Computed values

Calculations on interstitial O in α-gallium nitride (in the lowest-lying minimum on its diffusion path) with DFT-PBEsol (remark: a rival form or path lies close; not checked against measurements) yield a relaxation volume in charge state 0 of 10.5 Å³.

With DFT (r2SCAN), we obtain for a Cr–vacancy defect pair (Cr_Ni–V_Ni) in orthorhombic nickel monosilicide (Pnma, #62) (in the lowest-lying minimum on its diffusion path) (remark: a rival form or path lies close; not checked against measurements) a relaxation volume of 0.2 Å³.

With DFT (r2SCAN), we obtain for interstitial Be in CuAu-I ordered InGaAs2 (P-4m2, #115) (chemically ordered alloy, most stable configuration on the diffusion path) (remark: a rival form or path lies close; not checked against measurements) a relaxation volume ΔV_rel of the +2 charge state, Fermi energy at the valence band edge of 11.9 Å³ and a relaxation volume (charge state +2, electron reservoir at the CBM) of 42.7 Å³.

With DFT-PBEsol, we obtain for interstitial Li in Cu2O (Pn-3m) (in the lowest form on its migration path) (remark: not checked against measurements) a relaxation volume ΔV_rel of the +1 charge state, Fermi energy at the valence band edge of -9.5 Å³ and a relaxation volume (charge state +1, electron reservoir at the CBM) of -6.6 Å³.

With DFT (r2SCAN), we obtain for Cr replacing Al in 2H-aluminum nitride (ground-state configuration in each charge state) (remark: not checked against measurements) a relaxation volume in charge state 0 of 2.7 Å³, a dE_f/dε for biaxial strain in the (001) plane, tension positive, q = 0 of -103 meV/%, a minimum ∂E_form/∂ε over orientations, uniaxial tension along [100] with lateral relaxation, charge state 0 of -65 meV/% and a highest slope of formation energy vs. tensile strain among defect orientations, uniaxial stress along [100], charge 0 of -23 meV/%.

Calculations on Al on Mo's site next to a vacancy of Mo in Mo (Im-3m) (in the lowest form on its migration path) with DFT-PBEsol (remark: a rival form or path lies close; this method missed its lab check) yield a relaxation volume of -6.7 Å³.

With DD-r2SCAN, we obtain for a Zn–H defect pair (Zn_Ga–H_i) in IGZO (InGaZnO4) (P2/m, #10) (no cation disorder, lowest-energy defect geometry at each charge) (remark: not checked against measurements) a relaxation volume ΔV_rel of the +1 charge state, Fermi energy at the valence band edge of 9.9 Å³ and a relaxation volume (charge state +1, electron reservoir at the CBM) of 13.5 Å³.

With hybrid DFT (HSE06), we obtain for a N–H defect pair (N_O–H_i) in bixbyite indium(III) oxide (Ia-3, #206) (ground-state configuration in each charge state) (remark: the pair may not be bound; not checked against measurements) a relaxation volume ΔV_rel of the +3 charge state, Fermi energy at the valence band edge of 13.9 Å³ and a relaxation volume (charge state +3, electron reservoir at the CBM) of 31.8 Å³.

With DFT (r2SCAN), we obtain for a F–H defect pair (F_i–H_i) in baddeleyite (zirconium dioxide) (ground-state configuration in each charge state) (remark: not checked against measurements) a relaxation volume ΔV_rel of the +1 charge state, Fermi energy at the valence band edge of 0.6 Å³ and a relaxation volume (charge state +1, electron reservoir at the CBM) of 0.7 Å³.

Calculations on an O–vacancy defect pair (O_N–V_N) in c-boron nitride (ground-state configuration in each charge state) with DD-r2SCAN (remark: not checked against measurements) yield a relaxation volume in charge state 0 of -0.9 Å³, a minimum dE_f/dε over defect orientations for biaxial tensile strain in the (001) plane, charge state 0 of 1 meV/%, a maximum dE_f/dε over defect orientations for biaxial tensile strain in the (001) plane, charge state 0 of 102 meV/%, a minimum ∂E_form/∂ε over orientations, uniaxial tension along [110] with lateral relaxation, charge state 0 of -164 meV/% and a highest slope of formation energy vs. tensile strain among defect orientations, uniaxial stress along [110], charge 0 of 164 meV/%.

Calculations on Ta on a lattice site in fcc rhodium metal with DFT-PBEsol (remark: this method missed its lab check) yield a relaxation volume of 3.5 Å³, a slope of the defect formation energy versus biaxial strain in the (111) plane (tensile positive) of -96 meV/% and a slope of defect formation energy vs. axial tensile strain, uniaxial stress in the [100] direction of -25 meV/%.

Calculations on Zn replacing Sn in rutile tin dioxide (P4_2/mnm, #136) (ground-state configuration in each charge state) with hybrid DFT (HSE06) (remark: not checked against measurements) yield a relaxation volume ΔV_rel of the -1 charge state, Fermi energy at the valence band edge of 3.1 Å³ and a relaxation volume (charge state -1, electron reservoir at the CBM) of -5.8 Å³.

With DFT (r2SCAN), we obtain for Ta vacancy hopping in Ta4N3 (I4/mmm, #139) (ordered-alloy cell, matrix-element self-diffusion, no foreign solute) a ΔV_rel (ground state) of -3.4 Å³ and a saddle-point relaxation volume of -3.4 Å³.

Calculations on a Cl–vacancy defect pair (Cl_O–V_O) in cubic yttria (Ia-3, #206) (in the lowest-lying minimum on its diffusion path) with DFT-PBEsol (remark: a rival form or path lies close; not checked against measurements) yield a relaxation volume ΔV_rel of the +3 charge state, Fermi energy at the valence band edge of 13.6 Å³ and a relaxation volume (charge state +3, electron reservoir at the CBM) of 25.9 Å³.

With DFT (r2SCAN), we obtain for a B–O defect pair (B_Si–O_i) in beta-silicon nitride (P6_3/m, #176) (ground-state configuration in each charge state) (remark: not checked against measurements) a relaxation volume ΔV_rel of the -1 charge state, Fermi energy at the valence band edge of -4.7 Å³, a relaxation volume (charge state -1, electron reservoir at the CBM) of -7.0 Å³, a strain derivative of the defect formation energy, dE_f/dε, for biaxial tension in the (001) plane, q = -1, E_F at the VBM of 146 meV/%, a dE_f/dε for uniaxial stress ∥ [100] (ε > 0 in tension, q = -1, E_F = E_VBM, min. over orientations) of -12 meV/% and a maximum strain derivative of the defect formation energy over orientations, uniaxial tension along [100], charge state -1, Fermi level at the VBM of 88 meV/%.

With DFT (r2SCAN), we obtain for interstitial N in niobium trialuminide (Al3Nb) (I4/mmm, #139) (D0₂₂ phase) a relaxation volume in a 256-site supercell of 6.2 Å³, a minimum interatomic distance between the defect atom and Al of 1.96 Å and a Bader charge of the N defect atom of -2.76 e.

Calculations on Sr replacing Hf in ferroelectric orthorhombic hafnia (ground-state configuration in each charge state) with hybrid DFT (HSE06) (remark: not checked against measurements) yield a relaxation volume in charge state 0 of 14.8 Å³, a dE_f/dε for biaxial strain in the (001) plane, tension positive, q = 0 of -206 meV/% and a dE_f/dε (uniaxial stress ∥ [100], tensile ε > 0, q = 0) of -81 meV/%.

With DD-r2SCAN, we obtain for an oxygen divacancy (V_O–V_O) in HZO (HfZrO4) (Pc, #7) (ordered alloy, lowest-energy configuration for each charge state) (remark: not checked against measurements) a relaxation volume ΔV_rel of the +1 charge state, Fermi energy at the valence band edge of -3.0 Å³ and a relaxation volume (charge state +1, electron reservoir at the CBM) of -0.9 Å³.

Calculations on Cu replacing Si in tantalum disilicide (TaSi2) (P6_222, #180) with DFT (r2SCAN) yield a relaxation volume in a 243-site supercell of 1.2 Å³, a minimum interatomic distance between the defect atom and Si of 2.49 Å, a displacement of the Cu defect atom from its site center of 0.06 Å and a Bader charge of the Cu defect atom of -0.32 e.

Calculations on interstitial H in rhombohedral perovskite LAO (ground-state configuration in each charge state) with DD-r2SCAN (remark: rough, as the host's stress is far from linear; not checked against measurements) yield a relaxation volume ΔV_rel of the +1 charge state, Fermi energy at the valence band edge of 4.0 Å³, a relaxation volume (charge state +1, electron reservoir at the CBM) of 2.6 Å³, a strain derivative of the defect formation energy, dE_f/dε, for biaxial tension in the (001) plane, q = +1, E_F at the VBM of -86 meV/%, a dE_f/dε for uniaxial stress ∥ [100] (ε > 0 in tension, q = +1, E_F = E_VBM, min. over orientations) of -58 meV/% and a maximum strain derivative of the defect formation energy over orientations, uniaxial tension along [100], charge state +1, Fermi level at the VBM of 54 meV/%.

Calculations on a B–H defect pair (B_C–H_i) in 4H-silicon carbide (P6_3mc, #186) (ground-state configuration in each charge state) with DFT (r2SCAN) (remark: not checked against measurements) yield a relaxation volume in charge state 0 of 6.4 Å³, a dE_f/dε for biaxial strain in the (001) plane, tension positive, q = 0 of -157 meV/%, a minimum ∂E_form/∂ε over orientations, uniaxial tension along [100] with lateral relaxation, charge state 0 of -81 meV/% and a highest slope of formation energy vs. tensile strain among defect orientations, uniaxial stress along [100], charge 0 of -54 meV/%.

Calculations on a H–H defect pair (H_i–H_i) in hexagonal lanthana (P-3m1, #164) (ground-state configuration in each charge state) with DFT (r2SCAN) (remark: not checked against measurements) yield a relaxation volume in charge state 0 of 2.5 Å³, a dE_f/dε for biaxial strain in the (001) plane, tension positive, q = 0 of -50 meV/%, a minimum ∂E_form/∂ε over orientations, uniaxial tension along [100] with lateral relaxation, charge state 0 of -20 meV/% and a highest slope of formation energy vs. tensile strain among defect orientations, uniaxial stress along [100], charge 0 of -4 meV/%.

With DFT (r2SCAN), we obtain for B replacing Si in rhodium silicide (RhSi) (Pnma, #62) a relaxation volume in a 192-site supercell of -6.3 Å³, a minimum interatomic distance between the defect atom and Rh of 2.30 Å and a Bader charge of the B defect atom of -0.03 e.

Calculations on a P–H defect pair (P_In–H_i) in ZB indium phosphide (ground-state configuration in each charge state) with DFT (r2SCAN) yield a relaxation volume ΔV_rel of the +1 charge state, Fermi energy at the valence band edge of -2.1 Å³, a relaxation volume (charge state +1, electron reservoir at the CBM) of 11.6 Å³, a strain derivative of the defect formation energy, dE_f/dε, for biaxial tension in the (001) plane, q = +1, E_F at the VBM of 8 meV/%, a dE_f/dε for uniaxial stress ∥ [110] (ε > 0 in tension, q = +1, E_F = E_VBM, min. over orientations) of -31 meV/% and a maximum strain derivative of the defect formation energy over orientations, uniaxial tension along [110], charge state +1, Fermi level at the VBM of 39 meV/%.

Calculations on a vacancy in bcc iron (Im-3m, #229) (in the lowest-lying minimum on its diffusion path) with DFT-PBEsol (remark: the same calculation in RPBE missed its lab check) yield a relaxation volume of -4.3 Å³.

Calculations on Co replacing Ni in B2 nickel monoaluminide with DFT-PBEsol (remark: not checked against measurements) yield a relaxation volume of -0.8 Å³, a site-projected magnetic moment at the solute, μ_solute of 0.0 μ_B, a total magnetization change on defect formation of 0.0 μ_B, a slope of the defect formation energy versus biaxial strain in the (001) plane (tensile positive) of 6 meV/% and a slope of defect formation energy vs. axial tensile strain, uniaxial stress in the [100] direction of 2 meV/%.

With DFT (r2SCAN), we obtain for Si on Sc's site in Al3Sc (Pm-3m) a relaxation volume in a 216-site supercell of -1.5 Å³, a minimum interatomic distance between the defect atom and Al of 2.68 Å, a displacement of the Si defect atom from its site center of 0.27 Å and a Bader charge of the Si defect atom of -1.40 e.

With DFT (r2SCAN), we obtain for In on a lattice site in body-centered cubic niobium (remark: the same calculation in PBEsol missed its lab check) a relaxation volume of 3.1 Å³, a slope of the defect formation energy versus biaxial strain in the (110) plane (tensile positive) of -16 meV/% and a slope of defect formation energy vs. axial tensile strain, uniaxial stress in the [100] direction of -10 meV/%.

With DFT (r2SCAN), we obtain for Sc on Ti's site in alpha-Ti (P63/mmc) (remark: the same calculation in PBEsol missed its lab check) a relaxation volume of 5.6 Å³, a slope of the defect formation energy versus biaxial strain in the (001) plane (tensile positive) of -64 meV/% and a slope of defect formation energy vs. axial tensile strain, uniaxial stress in the [100] direction of -20 meV/%.

Calculations on a vacancy of N next to a vacancy of Si in Si2N2O (Cmc21) (in its lowest form at each charge) with hybrid DFT (HSE06) (remark: not checked against measurements) yield a relaxation volume ΔV_rel of the +1 charge state, Fermi energy at the valence band edge of -16.6 Å³ and a relaxation volume (charge state +1, electron reservoir at the CBM) of -7.4 Å³.

With DD-r2SCAN, we obtain for F on O's site next to a vacancy of Si in α-quartz SiO2 (P3221) (in its lowest form at each charge) (remark: not checked against measurements) a relaxation volume in charge state 0 of -1.0 Å³.

Calculations on Al replacing Si in tungsten disilicide (WSi2) (I4/mmm, #139) with DFT (r2SCAN) yield a relaxation volume in a 225-site supercell of 2.2 Å³, a minimum interatomic distance between the defect atom and Si of 2.57 Å and a Bader charge of the Al defect atom of 2.07 e.